Calculations on an In atom (neighbours O at 2.10, 2.11, 2.12, 2.15 and 2.17 Å; nearest metal Zn at 3.09 Å; 2.48 Å from the defect) at an O vacancy (charge +2; the missing O was bonded to 3 In and 1 Zn; nearest metals In at 2.0 Å, Zn at 2.2 Å, In at 2.4 Å, In at 2.5 Å and In at 3.5 Å) in amorphous indium zinc oxide with an atomic In:Zn ratio of 1:1 with DFT-r2SCAN (remark: such values missed their lab check, which had only other elements; a learned potential made the glass) yield a ¹¹⁵In nuclear quadrupole coupling constant (C_Q) of 173 MHz and a quadrupole asymmetry parameter η of 0.66.
Calculations on the reaction O-GaMe2* + N2O → O-GaMe(OMe)* + N2 (oxidant's insertion; following O-H* + GaMe3 → O-GaMe2* + CH4; the grafted Ga is bonded to one O and one OH of the surface) on α-cristobalite SiO2(101) with 4.9 single silanols per nm² (1.63 nm² cell) with r2SCAN+rVV10 yield a length of the new gallium–oxygen bond in the reaction product of 1.82 Å and a length of the new carbon–oxygen bond in the reaction product of 1.42 Å.
With HSE06 ΔSCF on r2SCAN+rVV10 geometries, we obtain for a C atom (in C2H5; bonded to 2 H and C, and to In of the surface) of the adsorbed product of the step ZnEt2 → ZnEt* + Et* on bare (110) face of InAs (at a coverage of 0.64/nm²) (remark: not checked against measurements; the product may have lower forms) a C 1s core-level shift (CLS) relative to C bonded to 3 H and C in gas-phase ZnEt2 of -2.41 eV.
With HSE06 on r2SCAN geometries, we obtain for an O atom (bonded to 1 In and 2 Ga; 2.67 Å from the defect) at an O vacancy with one H 2.3 Å away (charge -1; as H on metal; the missing O was bonded to 1 In and 3 Ga; the metals nearest to the vacant site are Ga at 1.6 Å, Ga at 1.7 Å, Ga at 2.3 Å, In at 2.7 Å and Ga at 3.3 Å) in amorphous In-Ga oxide (In:Ga = 1:2) (remark: such values missed their lab check; a learned potential made the glass; metals trap two of the electrons, and in HSE06 such forms are almost never as stable as charge +1; the sign means little, as η is near 1) a ¹⁷O quadrupolar coupling constant C_Q of -5.01 MHz.
Calculations on a single Co adatom on the Ta(110) surface whose outermost layer is one-quarter Pd with r2SCAN+rVV10 (remark: this method missed its lab check on metal adatoms; functionals disagree on its spin; the added element's arrangement is assumed) yield an atomic adsorption energy with respect to the isolated atom (negative means binding) of -4.355 eV.
With HSE06 ΔSCF on r2SCAN geometries, we obtain for a metal with a share of the trapped electrons at interstitial H (charge -1; with two electrons trapped on metals) in amorphous InGaZnO4 (cooled at 270 K/ps) (remark: not checked against measurements; a learned potential made the glass; some sites may ionize in a larger cell; some sites aren't minima in HSE06; some sites include a lasting rearrangement of the glass; most sites are probably less stable than at charge +1) a 1σ of the In 3d CLS (N = 38 sites with In as that atom) of 0.30 eV.
Calculations on the aqueous equilibrium [Pt(SO4)(H2O)3] + SO4²⁻ ⇌ [Pt(SO4)2(H2O)2]²⁻ + H2O (ligand, in any protonation state: sulfate) with r2SCAN-D4/SMD//B3LYP-D4 with no outer waters (remark: the same calculation in ωB97M-V/SMD missed its lab check; the method's mean absolute error on like measurements is 10.1 log units) yield a decadic logarithm of the complexation constant at 25 °C of 12.5.
Calculations on the reaction NH3 → NH2* + H* (dissociative adsorption) on bare Ti(0001) surface (lateral cell area of 1.19 nm²) with r2SCAN+rVV10 (remark: r2SCAN+rVV10's magnetism here may be an artefact) yield a R(H-N) in the transition-state geometry, bond broken of 1.18 Å and a lower bound on the TS imaginary frequency of 616 cm-1.